compound & space group & case & method & remark & result & measured \\
\hline
trigonal Hf-Mo compound Hf$_2$Mo & P$\bar{3}$m1, trigonal & - & SevenNet-l3i5 (machine-learned potential) & without LO-TO splitting & highest optical phonon frequency at Γ 171 cm⁻¹ & - \\
tetragonal La-Zr-Pb compound LaZrPb & P4/nmm, tetragonal & - & PET-MAD-S 1.6 (machine-learned potential) & - & largest normal-mode wavenumber at the simulation cell's Brillouin-zone center 176.7 cm⁻¹ & - \\
rhombohedral ordered In$_{0.4}$Ga$_{0.6}$P$_{0.6}$As$_{0.4}$ & R3m, rhombohedral & +1.5% biaxial (11$\bar{2}$0) strain at constant perpendicular cell length & HSE03 & - & calculated min. direct gap 0.507 eV; total energy per atom referenced to zero strain 5.648 meV atom⁻¹; average in-plane normal stress (+ tensile, − compressive) 2.473 GPa & - \\
tetragonal ordered ZnS$_{0.25}$Se$_{0.5}$Te$_{0.25}$ & I$\bar{4}$2m, tetragonal & under uniaxial strain of -3% in the [001] direction, other dimensions fixed & HSE06 & - & calculated min. direct gap 2.406 eV; total energy per atom referenced to zero strain 6.160 meV atom⁻¹; tension-positive uniaxial stress -2.643 GPa & - \\
orthorhombic cesium silver iodide (Cs$_4$AgI$_3$) & Cmmm, orthorhombic & pressure: 8 GPa & PBEsol & - & atomic volume 36.3 Å³/atom & - \\
B20 MnSi & - & +2.25% biaxial (001) strain at constant perpendicular cell length & optB86b-vdW & - & net magnetization 0.50 Bohr magnetons per atom & unstrained MnSi (P213): saturation moment per atom = 0.2 μB (magnetization measurement) \\
monoclinic Ge$_4$PbS$_2$SnTe$_4$ & Cm, monoclinic & ε$_{biax}$ = +1.5% in the (001) plane & HSE06 & - & atomic volume 27.8 Å³/atom & - \\
orthorhombic LiNOSi & Pmmn, orthorhombic & - & BLYP & doubtful & hole eff. mass (directional harmonic avg.) 0.714 m0 & - \\
triclinic Cu-Ag-In compound Cu$_3$AgIn$_2$ & P1, triclinic & - & r2SCAN & - & crystallographic density D$_x$ 9.112 g/cm3; average nearest-neighbor distance 2.665 Å; unit-cell edge length a 5.049 Å; cell parameter along the b axis 5.105 Å; unit cell dimension c 5.182 Å; average distance from Ag to its 12 nearest neighbors 3.007 Å & - \\
Pb2InTaO6 & P4/mmm & - & HSE06 & - & formation energy -1.83 eV per atom & - \\
hexagonal thallium cobalt chloride (TlCoCl$_3$) & P6$_3$/mmc, hexagonal & - & PET-OMat-S (machine-learned potential) & without LO-TO splitting & highest optical phonon frequency at Γ 254 cm⁻¹ & - \\
trigonal titanium zirconium tantalum sulfide (TiZrTaS$_6$) & P3m1, trigonal & - & r²SCAN+D3(BJ) & - & calculated VBM–CBM gap 0.00 eV & - \\
orthorhombic ordered In$_{0.5}$Ga$_{0.5}$P$_{0.75}$Sb$_{0.25}$ & Cmm2, orthorhombic & - & r2SCAN & - & longitudinal wave velocity of the polycrystalline aggregate 4.936 km s⁻¹; transverse sound velocity v$_t$ of the polycrystalline aggregate 2.803 km s⁻¹; Debye temperature Θ$_D$ from the average sound velocity 317.4 K & - \\
Hf2Nb3N4 & P-3m1 & - & r²SCAN+SOC & - & near-Fermi-level density of states (DOS, window half-width ≈ 0.2 eV) 0.332 states/eV per atom & - \\
tetragonal Ti-Ta-Ir compound Ti$_4$TaIr$_3$ & I4/mmm, tetragonal & - & PBEsol & - & room-temperature resistivity 30.5 uOhm cm & - \\
tetragonal Ti-W-In compound Ti$_2$WIn & P4/mmm, tetragonal & - & PET-OMat-S (machine-learned potential) & - & K$_0$ 131 GPa & - \\
rhombohedral ordered Ba$_{0.5}$Sr$_{0.5}$F & R$\bar{3}$m, rhombohedral & ε$_{biax}$ = +1.5% in the (0001) plane & BLYP & doubtful & average electron speed at the Fermi level 2.930 10⁵ m/s & - \\
K2Na2ThS4 & C2/m & - & PBEsol & without LO-TO splitting & highest optical phonon frequency at Γ 291 cm⁻¹ & - \\
monoclinic As$_3$BiCa$_2$Sr$_2$Zn$_2$ & Cm, monoclinic & - & BEEF-vdW & - & ΔE$_{mix}$ vs. Cmc21 SrCaZnAs$_2$ and Cmc21 SrCaZnBi$_2$ 14.53 meV atom⁻¹ & - \\
hexagonal La-Cu-Pb compound LaCuPb & P6$_3$mc, hexagonal & - & PBEsol & - & near-Fermi-level density of states (DOS, window half-width ≈ 0.2 eV) 0.195 states/eV per atom & - \\
trigonal Zn-Ga-Al compound Zn$_2$GaAl$_2$ & P$\bar{3}$m1, trigonal & - & optB88-vdW & - & atomic volume 18.9 Å³/atom & - \\
tetragonal zirconium nickel copper silicide (ZrNiCuSi$_2$) & I$\bar{4}$m2, tetragonal & - & WC & - & near-Fermi-level density of states (DOS, window half-width ≈ 0.2 eV) 0.279 states/eV per atom & - \\
BaNiSn3 & I4mm & -1% biaxial strain in the (001) plane & r2SCAN & without LO-TO splitting & highest optical phonon frequency at Γ 193 cm⁻¹ & - \\
tetragonal lead niobium gallium antimonide (PbNb$_2$GaSb$_2$) & P$\bar{4}$m2, tetragonal & - & r2SCAN & - & atomic volume 21.0 Å³/atom & - \\